DFT results

crystal	system	functional	κ_Eckart (highest TS, 100 °C)	κ_Eckart (highest TS, 200 °C)	κ_Eckart (highest TS, 300 °C)	κ_Eckart (highest TS, 400 °C)
the gas-phase ligand exchange HfH2(CH3O)2 + AlH3 → HfH3(CH3O) + AlH2(CH3O)	-	ωB97M-V//ωB97X-D3(BJ)	1	1	1	1
the gas-phase oxidative addition PtCl2(CO) + SiHCl3 → PtH(SiCl3)Cl2(CO)	-	ωB97M-V//ωB97X-D3(BJ)	1	1	1	1
gas-phase reaction BF₂CH₃ + HF → BF₃ + CH₄	-	ωB97M-V//ωB97X-D3(BJ)	2.9	1.8	1.5	1.3
gas-phase protolysis Pt(acac)2 + H2O2 → Pt(acac)(OOH) + Hacac	Hacac: acetylacetone (enol), acac: acetylacetonate	ωB97M-V//ωB97X-D3(BJ)	1	1	1	1
gas-phase ligand exchange VOCl₃ + (CH₃)₂NNH₂ → VO(CH₃N(CH₃)NH)Cl₂ + HCl	-	ωB97M-V//ωB97X-D3(BJ)	1	1	1	1
gas-phase reaction SiBr(NH₂)₃ + NH₃ → Si(NH₂)₄ + HBr	-	ωB97M-V//ωB97X-D3(BJ)	1	1	1	1
gas-phase protolysis Pt(CH3)2Cp(OH) + H2O → Pt(CH3)Cp(OH)2 + CH4	-	ωB97M-V//ωB97X-D3(BJ)	2.2	1.6	1.4	1.3
gas-phase reaction TaH₂Br₃ + H₂ → TaH₃Br₂ + HBr	-	ωB97M-V//ωB97X-D3(BJ)	1	1	1	1
the gas-phase ligand exchange WH(O)2Cl + AlH3 → WH2(O)2 + AlH2Cl	-	ωB97M-V//ωB97X-D3(BJ)	1	1	1	1
gas-phase reaction Rh(C₂H₄)(acac) + HF → RhH(C₂H₄)(acac)F	acac: acetylacetonate	ωB97M-V//ωB97X-D3(BJ)	2	1.6	1.4	1.3
the gas-phase abstraction Mo(PhMe)2 + CH3 → Mo(cyclo[C(CH2)CHCHCHCHCH])(PhMe) + CH4	-	ωB97M-V//ωB97X-D3(BJ)	14	4.5	2.7	2
the gas-phase abstraction Ir(Me-amd)(CO)2 + CH3 → Ir(CH3NC(CH2)NCH3)(CO)2 + CH4	Me-amd: N,N'-dimethylacetamidinate	ωB97M-V//ωB97X-D3(BJ)	8.7	3.5	2.3	1.8